DFT results

TaSi2 (P6222), silicon atoms randomly occupying tantalum lattice sites, Ta-site fraction 17%, overall site fraction 5.8/100
functional: r²SCAN on PBEsol geometries
remark: many defects may have changed form on relaxing
approximate Ta share of the projected DOS at the Fermi level: 71 %
approximate Si share of the projected DOS at the Fermi level: 29 %

WSi2 (I4/mmm), oxygen atoms inserted at random interstitial positions, 12.2 for every 100 atomic sites of the perfect crystal
functional: r²SCAN on PBEsol geometries
approximate W share of the projected DOS at the Fermi level: 78 %
approximate Si share of the projected DOS at the Fermi level: 18 %
approximate O share of the projected DOS at the Fermi level: 4 %

TaN (Fm-3m), oxygen atoms randomly occupying nitrogen lattice sites, N-site fraction 6%, overall site fraction 2.9/100
functional: r²SCAN on PBEsol geometries
remark: the perfect host distorts too
approximate Ta share of the projected DOS at the Fermi level: 88 %
approximate N share of the projected DOS at the Fermi level: 12 %
approximate O share of the projected DOS at the Fermi level: 1 %

non-crystalline Ir65N35, generated by melt quenching
functional: r²SCAN on PBEsol geometries
remark: some light atoms bonded to each other; partly a metal with trapped N2 molecules; its elements have begun to separate, so it may depend on the cell's size; not fully relaxed; a learned potential made the glass
approximate Ir share of the PDOS at E_F: 94 %
approximate N share of the PDOS at E_F: 6 %

NiSi (Pnma), carbon atoms randomly occupying silicon lattice sites, Si-site fraction 6%, overall site fraction 3.1/100
functional: r²SCAN on PBEsol geometries
approximate Ni share of the projected DOS at the Fermi level: 80 %
approximate Si share of the projected DOS at the Fermi level: 17 %
approximate C share of the projected DOS at the Fermi level: 2 %

CuAl2 (I4/mcm), vacancies created by randomly removing Cu atoms, Cu-site fraction 36%, overall site fraction 11.9/100
functional: r²SCAN on PBEsol geometries
remark: a cell changed shape, which a film might not allow
approximate Cu share of the projected DOS at the Fermi level: 43 %
approximate Al share of the projected DOS at the Fermi level: 57 %

IrAl (Pm-3m), iridium atoms randomly occupying aluminum lattice sites, Al-site fraction 6%, overall site fraction 2.8/100
functional: r²SCAN on PBEsol geometries
remark: a cell changed shape, which a film might not allow
approximate Ir share of the projected DOS at the Fermi level: 99 %
approximate Al share of the projected DOS at the Fermi level: 1 %

Rh (Fm-3m), randomly placed Al atoms on Rh sites, 5.8 per 100 lattice sites
functional: r²SCAN on PBEsol geometries
approximate Rh share of the projected DOS at the Fermi level: 100 %
approximate Al share of the projected DOS at the Fermi level: 0.0 %

Ru (P63/mmc), hydrogen atoms inserted at random interstitial positions, 6.2 for every 100 atomic sites of the perfect crystal
functional: r²SCAN on PBEsol geometries
approximate Ru share of the projected DOS at the Fermi level: 100 %
approximate H share of the projected DOS at the Fermi level: 0.0 %

W (Im-3m), randomly placed Si atoms on W sites, 6.0 per 100 lattice sites
functional: r²SCAN on PBEsol geometries
approximate W share of the projected DOS at the Fermi level: 99 %
approximate Si share of the projected DOS at the Fermi level: 1 %

Al3Sc (Pm-3m), anti-site disordering, S_LRO = 0.00, versus 1 for the ordered crystal and 0 for random site occupancy
functional: r²SCAN on PBEsol geometries
remark: the lattice partly rebuilt itself on relaxing; a cell changed shape, which a film might not allow
approximate Sc share of the projected DOS at the Fermi level: 73 %
approximate Al share of the projected DOS at the Fermi level: 27 %

ZrSi2 (Cmcm), zirconium atoms randomly occupying silicon lattice sites, Si-site fraction 4%, overall site fraction 2.9/100
functional: r²SCAN on PBEsol geometries
remark: many defects may have changed form on relaxing
approximate Zr share of the projected DOS at the Fermi level: 75 %
approximate Si share of the projected DOS at the Fermi level: 25 %

MoSi2 (I4/mmm), anti-site disordering, S_LRO = 0.50, versus 1 for the ordered crystal and 0 for random site occupancy
functional: r²SCAN on PBEsol geometries
remark: run without spin, though such a defect may be magnetic; the lattice partly rebuilt itself on relaxing; a cell changed shape, which a film might not allow
approximate Mo share of the projected DOS at the Fermi level: 82 %
approximate Si share of the projected DOS at the Fermi level: 18 %

RuSi (Pm-3m), oxygen atoms inserted at random interstitial positions, 11.8 for every 100 atomic sites of the perfect crystal
functional: r²SCAN on PBEsol geometries
remark: many defects may have changed form on relaxing; a cell changed shape, which a film might not allow
approximate Si share of the projected DOS at the Fermi level: 7 %
approximate Ru share of the projected DOS at the Fermi level: 89 %
approximate O share of the projected DOS at the Fermi level: 4 %

Ti (P63/mmc), randomly placed interstitial N atoms, 3.1 per 100 lattice sites
functional: r²SCAN on PBEsol geometries
approximate Ti share of the projected DOS at the Fermi level: 100 %
approximate N share of the projected DOS at the Fermi level: 0.0 %

non-crystalline CaSi, generated by melt quenching
functional: r²SCAN on PBEsol geometries
remark: a learned potential made the glass
approximate Ca share of the PDOS at E_F: 45 %
approximate Si share of the PDOS at E_F: 55 %